At the rev-vdW-DF2 level, the reaction CH3C(O)O* → CH2C(O)O* + H* on Rh(100) (remark: not checked against measurements) shows a reaction energy relative to isolated adsorbed species, without coadsorbate interactions of -0.01 eV.

According to RPBE//rev-vdW-DF2, the reaction Co(iPr-dad)2* → Co(CH3CH(CH3)NCHCNCH(CH3)CH3)(iPr-dad)* + H* on Si-terminated CoSi2(111) precovered with 16.1 Si per nm² (1.49 nm² cell, iPr-dad: 1,4-diisopropyl-1,4-diazabutadiene) (remark: the barrier may be too high, as the path starts above the reactants' lowest state) has an ETS relative to the gas-phase reactant of 1.67 eV.

At the optB88-vdW on rev-vdW-DF2 geometries level, an ordered monolayer of the alkyne C14H26 (R-C≡CH → RCC* + ½ H2, R = dodecyl) on bare Pt(111) substrate (remark: this kind of calculation missed its lab check) shows an optimal packing density among 3.75, 4.28 and 5 (lowest energy per molecule) of 3.75 molecules/nm².

According to r²SCAN on HSE06 geometries, Mo on Al's site in α-Al2O3 (R-3c) (charge 0, spin 3/2, about C3 symmetry, nucleus: Al with 6 O at 1.84 to 1.98 Å, 3.53 Å from the atom with the most spin, mean of 3 alike) (remark: the isotropic part lacks core polarization) has an a_iso(²⁷Al) of 4.63 MHz and a ²⁷Al anisotropic hyperfine constant b (A∥ = a + 2b) of 0.61 MHz.

At the DD-r²SCAN level, a nearest-neighbor Al_Si–H_i pair in α-quartz SiO2 (P3221) (net spin 1 μB at charge +1 and 0 μB at charge 0) (remark: such values missed their lab check) shows a vertical emission energy for recombination of a conduction band electron with the defect in charge state +1 of 6.95 eV, an E_abs for electron photoemission to the conduction band from q = 0 (vertical) of 10.24 eV, a vertical emission energy for radiative capture of a hole by the defect in charge state 0 of 0.35 eV and a Franck-Condon photoionization energy for hole release from charge +1 of 3.63 eV.

At the DFT-r2SCAN level, an H atom (neighbours In at 1.79 Å (which has 4 O), In at 2.16 Å (5 O); nearest O at 2.80 and 2.82 Å) at an O vacancy holding one H (charge 0; as H on metal; the missing O was bonded to 2 In, 1 Ga and 1 Zn; nearest metals In at 1.9 Å, In at 2.5 Å, Zn at 2.6 Å, Ga at 2.9 Å and Zn at 3.4 Å) in amorphous InGaZnO4 of low density (4.75 g/cm³) (remark: a learned potential made the glass; it may ionize in a larger cell; this form is never the stable one in HSE06) shows a s-orbital spin population in the atom's PAW sphere of 0.004 electrons.

At the r²SCAN+rVV10 level, the reaction PH3(g) → PH2* + H* (dissociative adsorption; PH2 goes to the Ga atom and H to the N atom) at two bonded surface atoms (bare Ga and bare N) on pristine GaN(11-20) (1.14 nm² cell) shows a TS bond length of the new P-Ga bond of 2.38 Å, a TS bond length of the new H-N bond of 1.50 Å, a saddle-point distance R(P···H) of the bond broken in the reaction of 1.64 Å and a saddle-point imaginary-mode frequency (lower bound) of 1265 1/cm.

At the HSE06 ΔSCF on r²SCAN geometries level, Sb on Ge's site next to a vacancy of O in rutile GeO2 (P42/mnm) (charge +1, atom: Sb with 5 O at 2.00 to 2.11 Å, part of the defect) (remark: such values missed their lab check, which had only other elements) shows a Sb 3d core-level binding energy shift relative to substitutional Sb on the Ge site in charge state +1 of -1.15 eV.